Calculated properties

BaSn2O2(OH)2 [P21/m] / r²SCAN+rVV10 / effective hole mass parallel to b 1.2 m_e / hole effective mass perpendicular to the bc plane 1.6 m_e / mh* along c 6.8 m_e
U2Re2C3 [C2/m] / r²SCAN / 46 component of the elastic stiffness tensor in Voigt notation -6.4 GPa
Cu2AuZn2 [C2/m] / r²SCAN / principal component of the electric field gradient at the copper site -1.26 ×10²¹ V/m² / η of the EFG at Cu 0.50 / unsigned quadrupole coupling constant (QCC) of Cu 6.73 MHz / highest-frequency Cu NQR line 3.50 MHz / principal component of the electric field gradient at the zinc site 1.85 ×10²¹ V/m² / η of the EFG at Zn 0.73
NbRuRhIr [Pmmm] / r²SCAN / nearest-neighbour Nb–Ru distance 2.73 angstrom / nearest-neighbour Rh–Ir distance 2.73 angstrom
CsCm2Br6 [P-31m] / r²SCAN+rVV10 shifted to the HSE06 gap / long-wavelength refractive index 2.23 / high-frequency dielectric constant 4.97 / optical constant n at 589 nm 1.80 / long-wavelength Δn 1.086 / 589 nm birefringence 0.256 / lowest photon energy with direct absorption coefficient α_dir ≥ 1 μm⁻¹ 0.69 eV
ZnCrO(AsO4) [Pnma] / HSE / calculated band gap Eg 3.5 eV
Ag2GaBO4 [I-4] / r²SCAN shifted to the HSE06 gap / long-wavelength refractive index 2.02 / high-frequency dielectric constant 4.06 / optical constant n at 589 nm 2.09 / long-wavelength Δn 0.016 / 589 nm birefringence 0.021 / lowest photon energy with direct absorption coefficient α_dir ≥ 1 μm⁻¹ 2.59 eV
Eu2NiMnO6 [P21/c] / r²SCAN+U / unsigned quadrupole coupling constant (QCC) of Mn 4.74 MHz / highest-frequency Mn NQR line 1.31 MHz
Na2CdZrS4 [P2/m] / r²SCAN / calculated minimum direct band gap 1.21 eV
Cu2ZrS3 [P21/m] / r²SCAN+rVV10 shifted to the HSE06 gap / long-wavelength refractive index 2.90 / high-frequency dielectric constant 8.44 / optical constant n at 589 nm 3.49 / long-wavelength Δn 0.528 / 589 nm birefringence 0.651 / lowest photon energy with direct absorption coefficient α_dir ≥ 1 μm⁻¹ 1.42 eV
CuBe2GaTe4 [I-42m] / HSE / calculated band gap Eg 1.6 eV
Am2Se2S [Cmcm] / r²SCAN+rVV10 / americium 6d density of states at the Fermi energy per eV per americium atom 0.14 / americium 5f density of states at the Fermi energy per eV per americium atom 1.48 / selenium 4p density of states at the Fermi energy per eV per selenium atom 0.38 / sulfur 3p density of states at the Fermi energy per eV per sulfur atom 0.23
Pd3AuSn2 [P-3m1] / r²SCAN / plasma energy ħω_p 6.17 eV / RMS Fermi velocity 7.89 ×10⁵ m/s / ρ0 × λ 11.7 ×10⁻¹⁶ Ω m² / lowest plasma frequency ωp 5.19 eV / largest principal value of ωp 6.61 eV / resistivity × MFP along the best axis 10.3 ×10⁻¹⁶ Ω m²
Nd3Pd6Sb5 [Pmmn] / r²SCAN / (ρλ)_max (worst transport axis) 37.7 ×10⁻¹⁶ Ω m²
La4SnSbN [Cmcm] / r²SCAN+rVV10 / La 5d PDOS per atom integrated over occupied states 1.9 / EF-referenced center of mass of the occupied La 5d partial DOS -2.19 eV / La 4f PDOS per atom integrated over occupied states 0.2 / EF-referenced center of mass of the occupied La 4f partial DOS -1.99 eV / Sn 5s PDOS per atom integrated over occupied states 1.4 / EF-referenced center of mass of the occupied Sn 5s partial DOS -7.00 eV
SrLaCrSnO6 [Pc] / r²SCAN+U / nearest-neighbour Cr–O distance 1.99 angstrom / nearest-neighbour Sn–O distance 2.05 angstrom / nearest-neighbour La–O distance 2.42 angstrom / nearest-neighbour Sr–O distance 2.49 angstrom
Zr3ZnAl2 [P4/mmm] / r²SCAN / electronic DOS at the Fermi energy 0.93 per eV per atom
CsTl2U3S8 [Cm] / r²SCAN+rVV10 / total ms (with SOC) 4.69 μB per formula unit
Mn3FeSn2(PO4)6 [P1] / r²SCAN+U shifted to the HSE06 gap / calculated excess of the optical onset over the energy gap 0.08 eV / lowest photon energy with direct absorption coefficient α_dir ≥ 10 μm⁻¹ 1.57 eV / direct optical absorption coefficient α at λ = 589 nm 1.6 per μm / theoretical maximum power conversion efficiency of a 0.5 μm thick solar cell from direct absorption 24.9 %
BiAlTeCl4 [I-4] / r²SCAN+rVV10 / unsigned quadrupole coupling constant (QCC) of Al 3.66 MHz / highest-frequency Al NQR line 1.02 MHz / principal component of the electric field gradient at the tellurium site 9.22 ×10²¹ V/m² / η of the EFG at Te 0.25
Pd5Bi4 [C2/m] / r²SCAN / calculated band gap Eg 0.0 eV
Ba2PtZn6 [P-3m1] / r²SCAN / DOS(EF) (with SOC) 0.54 per eV per atom
CaCu5-type SrCu5 / r²SCAN / unscreened Drude plasma energy 5.82 eV / smallest eigenvalue of the unscreened plasma frequency tensor 4.81 eV / lowest plasmon excitation energy 7.15 eV / −ε1/ε2 at 633 nm 0.82 / absorptance averaged over the solar spectrum in the opaque limit 29 % / visible transmittance T_vis at a film thickness of 10 nm 39 %
Cs5Am2S4ICl8 [Immm] / r²SCAN+rVV10 / principal component of the electric field gradient at the sulfur site 18.3 ×10²¹ V/m² / η of the EFG at S 0.10 / unsigned quadrupole coupling constant (QCC) of S 30.7 MHz / highest-frequency S NQR line 15.4 MHz / principal component of the electric field gradient at the iodine site -2.31 ×10²¹ V/m² / η of the EFG at I 0.99